La4IrPt3 (space group Pmm2); r2SCAN; average Bader volume per La atom: 21.5 Å3; average Bader volume per Ir atom: 28.1 Å3; average Bader volume per Pt atom: 28.4 Å3
orthorhombic Rb₂Pt₃S₄ (rubidium platinum sulfide) (space group Fmmm); r2SCAN+rVV10; electron DOS mass mde: 1.9 m0; effective density of states in the conduction band at room temperature: 6.7e+19 cm^-3; energy distance from the lowest conduction band to the next: 0.35 eV; hole mass: 1.1 m0; density of states effective mass of holes: 1.1 m0; hole effective density of states (Nv) at room temperature: 2.9e+19 cm^-3